Computed values

According to HISS, an O vacancy with 2 N in place of 2 O beside it near the interface of Al2O3 on Al0.25Ga0.75N(0001) (amorphous Al2O3 on Al0.25Ga0.75N(0001) (Ga face), interface no. 1, 0.8 Å from the interface into the Al2O3) (remark: one site in one model; a nearby site is lower; a lower state of another sort isn't counted; a lower structure may be missing; not checked against measurements) has a passivation reaction energy (negative if exothermic) exchanging atoms with N2 molecules and O2 molecules at a Fermi level at mid-gap of Al0.25Ga0.75N of 7.87 eV.